tetragonal MnPt4 in I4/mmm / GGA-PBEsol / density of states within about 0.2 eV of the Fermi level 1.217 states/eV per atom / spin polarisation near the Fermi level 30.60 % / largest spin moment on one atom 3.522 μB
orthorhombic ZrNiSi2 in Pmn21 / SCAN / density of states within about 0.2 eV of the Fermi level 0.278 states/eV per atom
trigonal NbSi5C3Ge3 in P3m1 / GGA-PBEsol / density 4.677 g/cm³ / mean distance to the nearest neighbour 2.152 Å / lattice constant a 2.994 Å / lattice constant c 22.27 Å / mean distance from the Nb site to its 10 nearest neighbours 2.888 Å
monoclinic Ag2AuSn in Pm / GGA-PBE / density of states within about 0.2 eV of the Fermi level 0.297 states/eV per atom
monoclinic ordered CdS0.5Te0.5 in Cm / r2SCAN+rVV10 / mean electron mass 0.11 electron masses
monoclinic rubidium hydroxide in P21/m / DFT-LDA / calculated smallest direct gap 3.412 eV
trigonal Pt2Si3C3Sn2 in P3m1, -1.2% biaxial strain in the (11-20) plane / optB86b-vdW / density of states within about 0.2 eV of the Fermi level 0.262 states/eV per atom
V5CN4 in R-3m, +2% biaxial strain in the (11-20) plane / GFN1-xTB (tight binding) / energy relative to the unstrained cell 6.746 meV/atom / mean in-plane stress, positive in tension 5.364 GPa
hexagonal titanium dicarbide in P6/mmm / GGA-PBEsol / density of states within about 0.2 eV of the Fermi level 0.333 states/eV per atom / mean Fermi velocity 4.924 10⁵ m/s
hexagonal Ti3In2Ga3 in P-6m2, on the lattice of Sc3In2Ga3 / GGA-PBEsol / density of states within about 0.2 eV of the Fermi level 0.820 states/eV per atom
ScTeCl, two-dimensional crystal, +2.4% uniaxial strain in its plane, at right angles to a shortest lattice vector / HSE / calculated smallest direct gap 3.174 eV
VNbC2 in P-6m2 / MACE-MPA-0 (machine-learned potential) (remark: without LO-TO splitting) / top optical phonon 574 cm⁻¹
WSSe, two-dimensional crystal / vdW-DF-C09 / ionization potential 5.52 eV
γ-titanium monohydride in P42/mmc, +1.2% biaxial strain in the (001) plane / r²SCAN / lattice constant a 2.985 Å / lattice constant c 4.513 Å / density 4.036 g/cm³ / mean distance to the nearest neighbour 1.871 Å / shortest distance from Ti to its first shell of neighbours 1.871 Å / longest distance from Ti to its first shell of neighbours 1.871 Å
tetragonal Ca2H2ClBr in P4mm / PBE+D2 / mean electron mass 0.69 electron masses
orthorhombic Ce2ZrO6 in Immm, +0.5% biaxial strain in the (100) plane / MACE-MPA-0 (machine-learned potential) / volume 12.9 Å³ per atom
trigonal ordered Mg0.5Zn0.5O in P3m1, at 8 GPa / GGA-PBEsol / lowest optical phonon at the zone centre (negative if imaginary) 129.3 cm⁻¹ / mean electronic relative permittivity 3.727
Hf2Zr2TiN5 in Immm / r²SCAN / volume 11.4 Å³ per atom
tetragonal Li2CoSe2 in P-4m2 / MACE-MPA-0 (machine-learned potential) (remark: not the ground state) / lowest optical phonon at the zone centre (negative if imaginary) 95.96 cm⁻¹
cubic YCd3 in Fm-3m, at 3 GPa / DFT-LDA / density of states within about 0.2 eV of the Fermi level 0.298 states/eV per atom / mean Fermi velocity 8.697 10⁵ m/s
tetragonal SrPbTi2O6 in P4/mmm, +2% biaxial strain in the (001) plane / HSE03 / calculated band gap 3.01 eV [experiment: Pb0.5Sr0.5TiO3 (alloy): optical gap = 3.55 eV (film)]
Ruddlesden-Popper barium orthostannate, +3% biaxial strain in the (110) plane / GGA-PBEsol / strain normal to the (110) plane -2.008 %
cubic LiAg2Al in Fm-3m / DFT-LDA / density of states within about 0.4 eV of the Fermi level 0.251 states/eV per atom
zinc-blende gallium(III) phosphide / LAK / energy of formation -0.58 eV per atom [experiment: formation enthalpy = -24.8 kcal/mol (sphalerite, 298 K, from cell with red phosphorus, emf)]